Relaxed structures from a DFT study of CHOH adsorbed on Ru(10-15) precovered with 5.9 C2H5 per nm²

They can include metastable forms and reference structures, such as a clean host or a free molecule. Learned potentials proposed many of the starting structures, and made any amorphous part.

A slab (C17H42ORu80), relaxed in rev-vdW-DF2 with the first 40 atoms held:
140
Lattice="12.5651 0 0 -1.1695 10.7792 0 0 0 25" pbc="T T F"
Ru 6.883 0.747 6
Ru 6.591 3.442 6
Ru 6.299 6.136 6
Ru 6.006 8.831 6
Ru 0.308 0.034 6.134
Ru 0.016 2.728 6.134
Ru -0.276 5.423 6.134
Ru -0.569 8.118 6.134
Ru 4.544 1.856 6.803
Ru 4.252 4.551 6.803
Ru 3.96 7.246 6.803
Ru 3.667 9.941 6.803
Ru 10.535 1.143 6.937
Ru 10.242 3.838 6.937
Ru 9.95 6.533 6.937
Ru 9.657 9.227 6.937
Ru 2.498 0.271 7.607
Ru 2.205 2.966 7.607
Ru 1.913 5.661 7.607
Ru 1.621 8.355 7.607
Ru 8.196 2.252 7.741
Ru 7.903 4.947 7.741
Ru 7.611 7.642 7.741
Ru 7.318 10.337 7.741
Ru 0.159 1.381 8.411
Ru -0.134 4.075 8.411
Ru -0.426 6.77 8.411
Ru -0.718 9.465 8.411
Ru 6.149 0.667 8.544
Ru 5.857 3.362 8.544
Ru 5.564 6.057 8.544
Ru 5.272 8.752 8.544
Ru 10.385 2.49 9.214
Ru 10.092 5.185 9.214
Ru 9.8 7.88 9.214
Ru 9.508 10.574 9.214
Ru 3.81 1.777 9.348
Ru 3.518 4.471 9.348
Ru 3.225 7.166 9.348
Ru 2.933 9.861 9.348
Ru 8.324 0.905 10.018
Ru 8.061 3.601 10.013
Ru 7.78 6.306 10.024
Ru 7.473 8.983 10.012
Ru 1.757 0.184 10.105
Ru 1.482 2.886 10.101
Ru 1.165 5.586 10.107
Ru 0.886 8.276 10.112
Ru 5.995 2.008 10.78
Ru 5.708 4.726 10.805
Ru 5.405 7.388 10.792
Ru 5.108 10.101 10.812
Ru 11.983 1.289 10.948
Ru 11.691 4.005 10.947
Ru 11.364 6.707 10.931
Ru 11.089 9.393 10.927
Ru 3.925 0.417 11.603
Ru 3.635 3.122 11.647
Ru 3.324 5.809 11.588
Ru 3.046 8.493 11.636
Ru 9.633 2.405 11.689
Ru 9.355 5.099 11.715
Ru 8.775 10.526 11.676
Ru 9.021 7.801 11.839
Ru 1.581 1.526 12.311
Ru 1.328 4.234 12.293
Ru 0.979 6.917 12.329
Ru 0.681 9.613 12.335
Ru 7.582 0.808 12.504
Ru 7.283 3.531 12.47
Ru 6.981 6.212 12.468
Ru 6.688 8.899 12.455
Ru 11.926 2.695 13.108
Ru 11.646 5.271 13.144
Ru 12.304 0.042 13.172
Ru 11.378 7.996 13.175
Ru 5.227 1.933 13.292
Ru 5.035 4.515 13.309
Ru 4.632 7.387 13.341
Ru 4.351 9.988 13.32
C 8.469 8.132 13.923
H 9.621 0.236 14.136
H 7.625 8.888 14.155
C 8.745 0.881 14.337
H 9.161 1.907 14.293
H 9.314 8.737 14.312
H 3.168 1.077 14.403
H 7.485 3.539 14.385
H 2.592 5.469 14.361
H 7.362 6.274 14.501
H 2.781 10.344 14.545
C 4.16 0.677 14.708
C 6.36 3.512 14.697
C 4.442 5.865 14.729
H 6.213 2.362 14.824
H 9.118 6.249 14.794
C 8.243 6.91 14.804
H -0.227 3.147 15.015
C 11.79 4.15 14.997
H 5.195 9.715 14.982
C 4.965 8.578 15.118
C 11.914 0.419 15.225
O 3.171 5.533 15.169
H 11.243 1.286 15.35
H 9.676 3.661 15.341
C 11.644 7.73 15.264
H 5.982 8.26 15.406
H 0.01 4.774 15.466
H 1.085 6.891 15.496
H 1.035 8.653 15.458
H 10.141 10.322 15.532
H 5.067 5.973 15.627
H 11.132 6.801 15.567
C 8.248 0.591 15.747
H 11.054 8.566 15.677
C 0.496 7.763 15.816
H 1.143 1.488 15.867
C 10.549 4.051 15.886
H 8.011 7.187 15.852
H 6.915 10.295 15.919
H 7.311 1.107 15.996
H 0.114 10.506 15.983
C 0.587 0.567 16.106
H 3.003 8.756 16.084
C 4.398 0.957 16.188
C 6.434 3.972 16.16
H 6.834 4.993 16.232
H 10.272 5.037 16.29
C 4.032 8.462 16.322
H 4.268 2.03 16.394
H 5.397 0.662 16.535
H 9.004 0.917 16.488
H 5.436 3.965 16.622
H 3.99 7.43 16.696
H 3.662 0.419 16.812
H 7.093 3.319 16.755
H 10.725 3.387 16.751
H 0.508 7.784 16.923
H 0.309 0.613 17.176
H 4.383 9.097 17.155

A slab (C17H42ORu80), relaxed in rev-vdW-DF2 with the first 40 atoms held:
140
Lattice="12.5651 0 0 -1.1695 10.7792 0 0 0 25" pbc="T T F"
Ru 6.883 0.747 6
Ru 6.591 3.442 6
Ru 6.299 6.136 6
Ru 6.006 8.831 6
Ru 0.308 0.034 6.134
Ru 0.016 2.728 6.134
Ru -0.276 5.423 6.134
Ru -0.569 8.118 6.134
Ru 4.544 1.856 6.803
Ru 4.252 4.551 6.803
Ru 3.96 7.246 6.803
Ru 3.667 9.941 6.803
Ru 10.535 1.143 6.937
Ru 10.242 3.838 6.937
Ru 9.95 6.533 6.937
Ru 9.657 9.227 6.937
Ru 2.498 0.271 7.607
Ru 2.205 2.966 7.607
Ru 1.913 5.661 7.607
Ru 1.621 8.355 7.607
Ru 8.196 2.252 7.741
Ru 7.903 4.947 7.741
Ru 7.611 7.642 7.741
Ru 7.318 10.337 7.741
Ru 0.159 1.381 8.411
Ru -0.134 4.075 8.411
Ru -0.426 6.77 8.411
Ru -0.718 9.465 8.411
Ru 6.149 0.667 8.544
Ru 5.857 3.362 8.544
Ru 5.564 6.057 8.544
Ru 5.272 8.752 8.544
Ru 10.385 2.49 9.214
Ru 10.092 5.185 9.214
Ru 9.8 7.88 9.214
Ru 9.508 10.574 9.214
Ru 3.81 1.777 9.348
Ru 3.518 4.471 9.348
Ru 3.225 7.166 9.348
Ru 2.933 9.861 9.348
Ru 8.337 0.892 10.012
Ru 8.055 3.61 10.007
Ru 7.751 6.285 9.999
Ru 7.477 8.998 9.998
Ru 1.761 0.179 10.101
Ru 1.478 2.887 10.118
Ru 1.175 5.567 10.122
Ru 0.895 8.286 10.129
Ru 5.985 1.999 10.795
Ru 5.7 4.739 10.799
Ru 5.427 7.374 10.779
Ru 5.11 10.09 10.766
Ru 11.987 1.313 10.943
Ru 11.679 4.001 10.909
Ru 11.374 6.687 10.914
Ru 11.122 9.388 10.936
Ru 3.933 0.418 11.621
Ru 3.647 3.141 11.643
Ru 3.33 5.813 11.591
Ru 9.628 2.397 11.718
Ru 9.37 5.125 11.712
Ru 9.029 7.783 11.716
Ru 3.062 8.512 11.657
Ru 8.766 10.487 11.707
Ru 1.613 1.514 12.305
Ru 1.283 4.191 12.33
Ru 0.959 6.895 12.343
Ru 0.681 9.523 12.439
Ru 7.606 0.892 12.469
Ru 7.253 3.517 12.457
Ru 7.017 6.194 12.462
Ru 6.71 8.904 12.456
Ru 12.153 0.01 13.099
Ru 11.601 5.247 13.149
Ru 11.166 8.065 13.136
Ru 11.996 2.587 13.157
Ru 5.245 1.989 13.318
Ru 4.753 7.448 13.297
Ru 4.396 10.019 13.286
Ru 5.005 4.59 13.358
H 9.69 2.367 13.776
C 8.599 2.067 13.983
H 1.218 7.242 14.143
C 0.703 8.297 14.235
H 8.157 3.078 14.265
H 2.576 5.72 14.322
H 6.995 8.99 14.289
H 2.47 10.485 14.497
H 3.854 1.377 14.623
H -0.343 7.989 14.639
C 5.902 8.707 14.638
H 9.168 9.144 14.6
C 4.434 6.029 14.735
H 9.16 7.385 14.737
C 4.447 0.412 14.766
C 9.808 8.274 14.818
H 5.479 9.773 14.824
H 12.05 0.323 15.041
C 12.232 1.46 14.99
H 6.028 2.463 15.017
H 9.273 0.325 15.099
O 3.115 5.886 15.143
C 5.594 3.528 15.151
C 11.499 4.98 15.236
H 1.808 1.243 15.302
C 8.656 1.222 15.266
H 6.529 4.048 15.43
H 9.355 5.452 15.376
H 11.339 1.835 15.526
H -0.624 5.953 15.531
H 2.442 8.705 15.464
H 7.655 0.887 15.572
H -0.373 4.21 15.605
H 5.041 6.115 15.647
C 1.349 8.723 15.563
H 9.761 3.767 15.724
C 0.944 1.721 15.789
C 10.111 4.801 15.843
H 1.166 2.797 15.857
H 1.021 9.728 15.868
H 6.806 7.291 16.019
H 9.091 1.785 16.112
H 3.642 3.086 16.062
C 6.219 8.222 16.059
C 4.874 0.252 16.222
C 10.399 8.399 16.219
C 4.629 3.485 16.337
H 11.032 9.295 16.329
H 1.085 8.014 16.367
H 5.779 0.822 16.476
H 11.008 7.528 16.506
H 3.908 9.975 16.455
H 5.295 8.024 16.623
H 6.81 8.966 16.62
H 4.459 4.489 16.744
H 0.872 1.327 16.821
H 4.077 0.583 16.911
H 10.117 5.022 16.927
H 9.592 8.481 16.972
H 5.033 2.871 17.159

A slab (C17H42ORu80), relaxed in rev-vdW-DF2 with the first 40 atoms held:
140
Lattice="12.5651 0 0 -1.1695 10.7792 0 0 0 25" pbc="T T F"
Ru 6.883 0.747 6
Ru 6.591 3.442 6
Ru 6.299 6.136 6
Ru 6.006 8.831 6
Ru 0.308 0.034 6.134
Ru 0.016 2.728 6.134
Ru -0.276 5.423 6.134
Ru -0.569 8.118 6.134
Ru 4.544 1.856 6.803
Ru 4.252 4.551 6.803
Ru 3.96 7.246 6.803
Ru 3.667 9.941 6.803
Ru 10.535 1.143 6.937
Ru 10.242 3.838 6.937
Ru 9.95 6.533 6.937
Ru 9.657 9.227 6.937
Ru 2.498 0.271 7.607
Ru 2.205 2.966 7.607
Ru 1.913 5.661 7.607
Ru 1.621 8.355 7.607
Ru 8.196 2.252 7.741
Ru 7.903 4.947 7.741
Ru 7.611 7.642 7.741
Ru 7.318 10.337 7.741
Ru 0.159 1.381 8.411
Ru -0.134 4.075 8.411
Ru -0.426 6.77 8.411
Ru -0.718 9.465 8.411
Ru 6.149 0.667 8.544
Ru 5.857 3.362 8.544
Ru 5.564 6.057 8.544
Ru 5.272 8.752 8.544
Ru 10.385 2.49 9.214
Ru 10.092 5.185 9.214
Ru 9.8 7.88 9.214
Ru 9.508 10.574 9.214
Ru 3.81 1.777 9.348
Ru 3.518 4.471 9.348
Ru 3.225 7.166 9.348
Ru 2.933 9.861 9.348
Ru 8.324 0.905 10.018
Ru 8.061 3.601 10.013
Ru 7.78 6.306 10.024
Ru 7.473 8.983 10.012
Ru 1.757 0.184 10.105
Ru 1.482 2.886 10.101
Ru 1.165 5.586 10.107
Ru 0.886 8.276 10.112
Ru 5.995 2.008 10.78
Ru 5.708 4.726 10.805
Ru 5.405 7.387 10.792
Ru 5.108 10.101 10.812
Ru 11.983 1.289 10.948
Ru 11.69 4.005 10.948
Ru 11.364 6.707 10.931
Ru 11.089 9.393 10.927
Ru 3.925 0.417 11.603
Ru 3.635 3.122 11.647
Ru 3.324 5.809 11.588
Ru 3.046 8.493 11.635
Ru 9.633 2.405 11.689
Ru 9.355 5.1 11.715
Ru 8.775 10.526 11.676
Ru 9.02 7.802 11.839
Ru 1.581 1.526 12.311
Ru 1.327 4.234 12.293
Ru 0.979 6.917 12.329
Ru 0.681 9.613 12.335
Ru 7.582 0.808 12.505
Ru 7.283 3.531 12.47
Ru 6.98 6.212 12.468
Ru 6.687 8.899 12.455
Ru 11.926 2.695 13.108
Ru 11.646 5.271 13.144
Ru 12.305 0.042 13.173
Ru 11.379 7.995 13.175
Ru 5.226 1.934 13.292
Ru 5.034 4.515 13.308
Ru 4.63 7.386 13.341
Ru 4.35 9.988 13.319
C 8.464 8.133 13.922
H 9.617 0.234 14.138
H 7.619 8.888 14.156
C 8.742 0.879 14.339
H 9.158 1.905 14.296
H 9.307 8.74 14.312
H 3.167 1.078 14.405
H 7.484 3.54 14.385
H 2.587 5.471 14.36
H 7.363 6.271 14.5
H 2.781 10.346 14.544
C 4.159 0.679 14.707
C 6.359 3.512 14.697
C 4.438 5.864 14.729
H 6.213 2.363 14.825
H 9.119 6.254 14.795
C 8.241 6.911 14.803
H -0.229 3.144 15.014
C 11.788 4.148 14.997
H 5.19 9.713 14.983
C 4.96 8.576 15.12
C 11.913 0.419 15.226
O 3.166 5.535 15.168
H 11.237 1.283 15.348
H 9.672 3.66 15.335
C 11.638 7.726 15.265
H 5.976 8.258 15.41
H 0.007 4.771 15.467
H 1.086 6.905 15.502
H 1.019 8.667 15.467
H 10.145 10.32 15.533
H 5.062 5.972 15.628
H 11.135 6.791 15.563
C 8.244 0.591 15.749
H 11.037 8.555 15.678
C 0.487 7.771 15.821
H 1.139 1.495 15.864
C 10.545 4.048 15.883
H 8.005 7.187 15.851
H 6.901 10.296 15.92
H 7.312 1.116 16
H 0.112 10.514 15.992
C 0.583 0.576 16.107
H 2.995 8.754 16.079
C 4.399 0.956 16.188
C 6.433 3.974 16.16
H 6.832 4.995 16.231
H 10.269 5.032 16.29
C 4.023 8.461 16.32
H 4.271 2.029 16.396
H 5.399 0.658 16.532
H 9.004 0.909 16.489
H 5.436 3.965 16.623
H 10.719 3.38 16.747
H 3.98 7.429 16.695
H 3.663 0.419 16.812
H 7.095 3.322 16.756
H 0.495 7.79 16.929
H 0.304 0.627 17.177
H 4.37 9.097 17.153

A slab (C17H42ORu80), relaxed in rev-vdW-DF2 with the first 40 atoms held:
140
Lattice="12.5651 0 0 -1.1695 10.7792 0 0 0 25" pbc="T T F"
Ru 6.883 0.747 6
Ru 6.591 3.442 6
Ru 6.299 6.136 6
Ru 6.006 8.831 6
Ru 0.308 0.034 6.134
Ru 0.016 2.728 6.134
Ru -0.276 5.423 6.134
Ru -0.569 8.118 6.134
Ru 4.544 1.856 6.803
Ru 4.252 4.551 6.803
Ru 3.96 7.246 6.803
Ru 3.667 9.941 6.803
Ru 10.535 1.143 6.937
Ru 10.242 3.838 6.937
Ru 9.95 6.533 6.937
Ru 9.657 9.227 6.937
Ru 2.498 0.271 7.607
Ru 2.205 2.966 7.607
Ru 1.913 5.661 7.607
Ru 1.621 8.355 7.607
Ru 8.196 2.252 7.741
Ru 7.903 4.947 7.741
Ru 7.611 7.642 7.741
Ru 7.318 10.337 7.741
Ru 0.159 1.381 8.411
Ru -0.134 4.075 8.411
Ru -0.426 6.77 8.411
Ru -0.718 9.465 8.411
Ru 6.149 0.667 8.544
Ru 5.857 3.362 8.544
Ru 5.564 6.057 8.544
Ru 5.272 8.752 8.544
Ru 10.385 2.49 9.214
Ru 10.092 5.185 9.214
Ru 9.8 7.88 9.214
Ru 9.508 10.574 9.214
Ru 3.81 1.777 9.348
Ru 3.518 4.471 9.348
Ru 3.225 7.166 9.348
Ru 2.933 9.861 9.348
Ru 8.328 0.908 10.022
Ru 8.059 3.601 10.017
Ru 7.755 6.29 10.02
Ru 7.456 8.997 10.002
Ru 1.761 0.192 10.104
Ru 1.482 2.887 10.116
Ru 1.178 5.571 10.101
Ru 0.897 8.281 10.107
Ru 6.004 2.01 10.784
Ru 5.704 4.718 10.782
Ru 5.405 7.377 10.795
Ru 5.113 10.119 10.806
Ru 11.978 1.282 10.947
Ru 11.698 3.985 10.933
Ru 11.399 6.707 10.941
Ru 11.093 9.392 10.932
Ru 3.927 0.426 11.591
Ru 3.338 5.812 11.581
Ru 3.056 8.502 11.623
Ru 9.645 2.414 11.7
Ru 3.629 3.133 11.653
Ru 9.345 5.095 11.718
Ru 9.049 7.79 11.716
Ru 8.763 10.505 11.685
Ru 1.577 1.569 12.319
Ru 1.284 4.204 12.321
Ru 1.047 6.939 12.294
Ru 0.719 9.576 12.315
Ru 7.584 0.823 12.521
Ru 7.294 3.572 12.468
Ru 7.018 6.303 12.509
Ru 6.64 8.904 12.471
Ru 11.948 2.72 13.148
Ru 11.589 5.372 13.084
Ru 11.447 7.953 13.14
Ru 11.053 10.71 13.169
Ru 5.223 1.958 13.291
Ru 5.04 4.539 13.308
Ru 4.602 7.381 13.347
Ru 4.342 10.009 13.31
H 9.099 7.859 13.748
C 7.996 7.599 13.954
H 9.61 0.61 14.228
H 7.571 8.648 14.184
H 3.078 1.152 14.309
H 2.56 5.404 14.346
C 8.607 1.007 14.439
H 8.755 2.097 14.527
H 7.397 3.635 14.47
H 2.715 10.427 14.489
H 9.912 10.147 14.621
C 4.056 0.76 14.666
C 6.283 3.507 14.738
C 4.398 5.861 14.736
H 6.22 2.335 14.791
H 11.429 5.74 15.003
C 11.518 6.885 15.004
H 5.007 9.724 15.038
C -0.536 10.706 15.042
C 4.742 8.589 15.135
C 11.397 3.014 15.169
H 10.56 3.735 15.225
O 3.131 5.49 15.158
H 8.551 5.921 15.224
H 0.27 9.974 15.162
C 8.008 6.875 15.305
H 0.952 0.92 15.368
H 10.954 2.034 15.418
H 1.075 6.894 15.534
H 10.55 7.158 15.461
H 5.715 8.27 15.546
C 10.677 10.275 15.511
H 5.004 5.976 15.648
H 6.986 6.655 15.636
C 8.127 0.448 15.772
H 2.655 8.688 15.8
H 7.012 10.128 15.807
H 0.353 4.392 15.94
H 7.093 0.731 16.02
C 0.107 7.191 15.959
H 10.654 9.276 15.966
H 0.81 2.701 16.079
C -0.048 3.388 16.138
H 8.488 7.483 16.095
H 11.336 0.227 16.152
C 4.193 1.037 16.158
C 6.23 3.855 16.234
H 0.163 8.265 16.191
C 3.655 8.47 16.201
H 4.005 2.102 16.36
H 6.657 4.847 16.423
H 5.182 0.785 16.566
H 8.766 0.826 16.595
H 5.195 3.856 16.603
H 3.618 7.452 16.612
H 3.445 0.461 16.733
H 6.808 3.131 16.832
H -0.013 6.661 16.922
H 3.842 9.158 17.043
H 12.161 3.37 17.186

A slab (C17H42ORu80), relaxed in rev-vdW-DF2 with the first 40 atoms held:
140
Lattice="12.5651 0 0 -1.1695 10.7792 0 0 0 25" pbc="T T F"
Ru 6.883 0.747 6
Ru 6.591 3.442 6
Ru 6.299 6.136 6
Ru 6.006 8.831 6
Ru 0.308 0.034 6.134
Ru 0.016 2.728 6.134
Ru -0.276 5.423 6.134
Ru -0.569 8.118 6.134
Ru 4.544 1.856 6.803
Ru 4.252 4.551 6.803
Ru 3.96 7.246 6.803
Ru 3.667 9.941 6.803
Ru 10.535 1.143 6.937
Ru 10.242 3.838 6.937
Ru 9.95 6.533 6.937
Ru 9.657 9.227 6.937
Ru 2.498 0.271 7.607
Ru 2.205 2.966 7.607
Ru 1.913 5.661 7.607
Ru 1.621 8.355 7.607
Ru 8.196 2.252 7.741
Ru 7.903 4.947 7.741
Ru 7.611 7.642 7.741
Ru 7.318 10.337 7.741
Ru 0.159 1.381 8.411
Ru -0.134 4.075 8.411
Ru -0.426 6.77 8.411
Ru -0.718 9.465 8.411
Ru 6.149 0.667 8.544
Ru 5.857 3.362 8.544
Ru 5.564 6.057 8.544
Ru 5.272 8.752 8.544
Ru 10.385 2.49 9.214
Ru 10.092 5.185 9.214
Ru 9.8 7.88 9.214
Ru 9.508 10.574 9.214
Ru 3.81 1.777 9.348
Ru 3.518 4.471 9.348
Ru 3.225 7.166 9.348
Ru 2.933 9.861 9.348
Ru 8.331 0.908 10.023
Ru 8.06 3.607 10.021
Ru 7.753 6.29 10.022
Ru 7.462 8.995 10.007
Ru 1.766 0.187 10.095
Ru 1.481 2.89 10.103
Ru 1.171 5.576 10.107
Ru 0.89 8.27 10.107
Ru 6.004 2.013 10.781
Ru 5.702 4.721 10.78
Ru 5.403 7.373 10.793
Ru 5.107 10.114 10.806
Ru 11.678 4.005 10.922
Ru 11.382 6.704 10.918
Ru 11.112 9.373 10.947
Ru 11.981 1.308 10.955
Ru 3.934 0.424 11.593
Ru 3.324 5.808 11.587
Ru 3.045 8.496 11.628
Ru 9.645 2.417 11.697
Ru 3.637 3.124 11.653
Ru 9.377 5.099 11.718
Ru 9.057 7.783 11.729
Ru 8.764 10.513 11.687
Ru 1.618 1.53 12.287
Ru 1.286 4.212 12.313
Ru 0.989 6.904 12.332
Ru 0.709 9.615 12.318
Ru 7.596 0.799 12.51
Ru 7.292 3.565 12.476
Ru 7.012 6.3 12.508
Ru 6.631 8.896 12.464
Ru 11.058 10.772 13.102
Ru 11.988 2.577 13.161
Ru 11.631 5.274 13.163
Ru 11.455 8.087 13.172
Ru 5.244 1.951 13.288
Ru 5.039 4.53 13.306
Ru 4.602 7.376 13.345
Ru 4.341 9.999 13.316
H 9.104 7.876 13.735
C 7.995 7.625 13.923
H 9.683 0.19 14.125
H 7.579 8.674 14.166
C 8.782 0.811 14.334
H 9.161 1.853 14.326
H 2.527 5.492 14.347
H 3.223 1.163 14.372
H 7.467 3.587 14.422
H 2.726 10.379 14.501
C 4.175 0.689 14.695
C 6.339 3.494 14.7
C 4.388 5.85 14.733
H 6.256 2.324 14.776
H 11.832 0.306 15.043
C 12.111 1.414 15.007
H 5.032 9.71 15.037
H 8.489 5.907 15.147
C 4.782 8.572 15.138
C 11.905 4.833 15.217
O 3.109 5.526 15.155
H 0.116 4.062 15.322
C 7.988 6.877 15.258
C 11.156 8.254 15.261
H 11.194 1.864 15.433
H 9.981 3.803 15.543
H 10.72 7.275 15.52
H 5.766 8.261 15.522
H 10.382 9.012 15.478
H 1.572 0.926 15.61
H -0.183 5.766 15.567
H 4.998 5.945 15.645
H 6.961 6.693 15.594
C 8.278 0.462 15.729
H 0.311 9.479 15.822
H 6.917 10.165 15.85
C 0.751 1.58 15.93
H 1.144 2.608 15.941
H 0.616 7.737 15.892
H 2.71 8.641 15.854
H 7.351 0.991 15.994
H 8.507 7.449 16.049
C 10.678 4.485 16.059
C -0.145 8.511 16.075
C 4.404 0.932 16.182
C 6.324 3.867 16.191
C 3.722 8.433 16.228
H 10.109 5.381 16.34
H 4.259 1.996 16.413
H 6.736 4.87 16.351
H 5.407 0.644 16.525
H 9.036 0.738 16.488
H 5.298 3.854 16.585
H 3.706 7.413 16.632
H 3.676 0.369 16.792
H 6.932 3.166 16.788
H 0.498 1.31 16.972
H 10.978 3.99 17.002
H 3.922 9.115 17.072
H -0.359 8.514 17.162

A slab (C16H40Ru80), relaxed in rev-vdW-DF2 with the first 40 atoms held:
136
Lattice="12.5651 0 0 -1.1695 10.7792 0 0 0 25" pbc="T T F"
Ru 6.883 0.747 6
Ru 6.591 3.442 6
Ru 6.299 6.136 6
Ru 6.006 8.831 6
Ru 0.308 0.034 6.134
Ru 0.016 2.728 6.134
Ru -0.276 5.423 6.134
Ru -0.569 8.118 6.134
Ru 4.544 1.856 6.803
Ru 4.252 4.551 6.803
Ru 3.96 7.246 6.803
Ru 3.667 9.941 6.803
Ru 10.535 1.143 6.937
Ru 10.242 3.838 6.937
Ru 9.95 6.533 6.937
Ru 9.657 9.227 6.937
Ru 2.498 0.271 7.607
Ru 2.205 2.966 7.607
Ru 1.913 5.661 7.607
Ru 1.621 8.355 7.607
Ru 8.196 2.252 7.741
Ru 7.903 4.947 7.741
Ru 7.611 7.642 7.741
Ru 7.318 10.337 7.741
Ru 0.159 1.381 8.411
Ru -0.134 4.075 8.411
Ru -0.426 6.77 8.411
Ru -0.718 9.465 8.411
Ru 6.149 0.667 8.544
Ru 5.857 3.362 8.544
Ru 5.564 6.057 8.544
Ru 5.272 8.752 8.544
Ru 10.385 2.49 9.214
Ru 10.092 5.185 9.214
Ru 9.8 7.88 9.214
Ru 9.508 10.574 9.214
Ru 3.81 1.777 9.348
Ru 3.518 4.471 9.348
Ru 3.225 7.166 9.348
Ru 2.933 9.861 9.348
Ru 8.325 0.905 10.021
Ru 8.059 3.6 10.018
Ru 7.777 6.303 10.017
Ru 7.476 8.984 10.011
Ru 1.759 0.184 10.108
Ru 1.483 2.886 10.106
Ru 1.165 5.585 10.107
Ru 0.888 8.273 10.118
Ru 5.995 2.003 10.795
Ru 5.704 4.714 10.796
Ru 5.409 7.398 10.777
Ru 5.109 10.103 10.82
Ru 11.982 1.289 10.945
Ru 11.363 6.704 10.933
Ru 11.084 9.394 10.925
Ru 11.687 4.005 10.95
Ru 3.926 0.413 11.604
Ru 3.639 3.116 11.645
Ru 3.313 5.807 11.615
Ru 3.049 8.503 11.635
Ru 9.635 2.401 11.692
Ru 9.356 5.095 11.713
Ru 8.779 10.528 11.674
Ru 9.022 7.798 11.829
Ru 1.583 1.523 12.31
Ru 1.326 4.235 12.298
Ru 0.977 6.911 12.331
Ru 0.681 9.61 12.331
Ru 6.697 8.904 12.449
Ru 7.579 0.819 12.518
Ru 7.272 3.537 12.47
Ru 6.948 6.206 12.464
Ru 11.925 2.689 13.109
Ru 11.644 5.266 13.145
Ru 12.298 0.037 13.172
Ru 5.018 4.583 13.234
Ru 4.676 7.323 13.239
Ru 11.354 7.993 13.167
Ru 5.22 1.937 13.316
Ru 4.356 9.974 13.333
C 8.529 8.124 13.923
H 9.544 0.242 14.205
H 7.681 8.872 14.154
H 9.177 1.943 14.302
H 9.374 8.743 14.299
C 8.706 0.942 14.372
H 3.31 1.096 14.494
H 7.426 6.298 14.546
H 2.758 10.287 14.503
H 7.358 3.685 14.558
C 4.264 0.577 14.746
C 6.227 3.622 14.716
H 9.191 6.23 14.757
C 8.33 6.907 14.819
H 6.114 2.484 14.902
H -0.241 3.116 15.01
C 11.795 4.132 14.995
C 5.048 8.339 15.061
H 5.139 9.491 15.06
C 11.923 0.374 15.234
H 1.195 6.845 15.233
C -0.821 7.688 15.231
H 6.08 8.072 15.341
H 11.249 1.235 15.377
H 9.673 3.688 15.359
H 1.137 8.602 15.388
H 0.031 4.741 15.456
H 11.226 6.766 15.546
H 10.164 10.268 15.542
C 0.627 7.674 15.691
H 11.202 8.529 15.698
C 8.167 0.732 15.78
H 1.158 1.447 15.85
C 10.561 4.052 15.897
H 8.166 7.185 15.879
H 6.646 10.481 15.945
H 7.338 1.407 16.036
H 3.071 8.363 16
H 0.141 10.465 15.953
C 0.611 0.522 16.094
C 5.931 4.258 16.086
H 6.219 5.317 16.102
C 4.552 0.695 16.241
H 3.948 6.839 16.201
C 4.066 7.934 16.16
H 4.854 4.204 16.314
H 10.312 5.04 16.315
H 5.49 0.21 16.541
H 8.971 0.917 16.519
H 4.606 1.749 16.552
H 3.737 0.232 16.826
H 10.731 3.374 16.753
H 0.72 7.58 16.791
H 6.476 3.745 16.899
H 0.354 0.56 17.171
H 4.421 8.264 17.154
